Simulation summary

[PET-OMat-S (machine-learned potential)] Ba2Ag5LaSe5S [Cm], (010) biaxial strain, ε∥ = +1%, ε⊥ = 0: energy difference ΔE with respect to the unstrained lattice = 1.632 meV per atom, mean in-plane normal stress in the tension-positive convention = 0.953 GPa
[r2SCAN] Al5P2As3 [I-4m2], +2% (110) biaxial strain: energy difference ΔE with respect to the unstrained lattice = 6.674 meV per atom, mean in-plane normal stress in the tension-positive convention = 2.389 GPa
[PBEsol] Ag3PS4 [Pmn21], -0.5% (100) biaxial strain: energy difference ΔE with respect to the unstrained lattice = 0.283 meV per atom, mean in-plane normal stress in the tension-positive convention = -0.439 GPa
[PBEsol] delafossite AgAlO2 [R-3m], -1.5% (10-10) biaxial strain: energy difference ΔE with respect to the unstrained lattice = 7.337 meV per atom, mean in-plane normal stress in the tension-positive convention = -6.999 GPa
[r2SCAN] CuNbO3 [C2/m], +3% biaxial strain in the (100) plane, other dimensions held: energy difference ΔE with respect to the unstrained lattice = 14.81 meV per atom, mean in-plane normal stress in the tension-positive convention = 5.791 GPa
[PBEsol] cubic spinel Ge3N4, +3% strain along the [111] axis, no transverse cell relaxation: energy difference ΔE with respect to the unstrained lattice = 14.15 meV per atom, σ_uniaxial (tensile > 0) = 14.77 GPa
[MEAM (force field)] fcc Al, ε_[111] = -3.6%, uniaxial: energy difference ΔE with respect to the unstrained lattice = 5.739 meV per atom, σ_uniaxial (tensile > 0) = -3.035 GPa
[PBEsol+D3(BJ)] Li2TlAlSe4 [I-4], (001) biaxial strain, ε∥ = -3%, ε⊥ = 0: energy difference ΔE with respect to the unstrained lattice = 11.52 meV per atom, mean in-plane normal stress in the tension-positive convention = -2.760 GPa
[LAK] zinc-blende BeSe, -1.2% (111) biaxial strain: energy difference ΔE with respect to the unstrained lattice = 3.180 meV per atom, mean in-plane normal stress in the tension-positive convention = -2.448 GPa
[PET-OMat-S (machine-learned potential)] NaCaLaF6 [P3], (0001) biaxial strain, ε∥ = -3%, ε⊥ = 0: energy difference ΔE with respect to the unstrained lattice = 12.91 meV per atom, mean in-plane normal stress in the tension-positive convention = -5.384 GPa
[PET-OMat-S+D3(BJ) (machine-learned potential)] CuGaSeTe [I212121], (100) biaxial strain, ε∥ = +2.4%, ε⊥ = 0: energy difference ΔE with respect to the unstrained lattice = 10.66 meV per atom, mean in-plane normal stress in the tension-positive convention = 2.776 GPa
[CHGNet 0.3.0 (machine-learned potential)] Sr2CuZnO4 [P4/mmm], (001) biaxial strain, ε∥ = +2%, ε⊥ = 0: energy difference ΔE with respect to the unstrained lattice = 6.782 meV per atom, mean in-plane normal stress in the tension-positive convention = 3.309 GPa
[Stillinger-Weber (force field)] CdZnHg2STe3 [Amm2], -2.4% (001) biaxial strain: energy difference ΔE with respect to the unstrained lattice = 6.640 meV per atom, mean in-plane normal stress in the tension-positive convention = -1.485 GPa
[Stillinger-Weber (force field)] CdHgS2 [P3m1], (0001) biaxial strain, ε∥ = +2.4%, ε⊥ = 0: energy difference ΔE with respect to the unstrained lattice = 13.29 meV per atom, mean in-plane normal stress in the tension-positive convention = 3.406 GPa
[r2SCAN] In4GaP5 [I-4], -4.5% uniaxial strain along [100], other dimensions held: energy difference ΔE with respect to the unstrained lattice = 18.46 meV per atom, σ_uniaxial (tensile > 0) = -5.469 GPa
[PET-OMat-S (machine-learned potential)] HgTe [F-43m], ε_[111] = +1%, uniaxial: energy difference ΔE with respect to the unstrained lattice = 0.769 meV per atom, σ_uniaxial (tensile > 0) = 0.630 GPa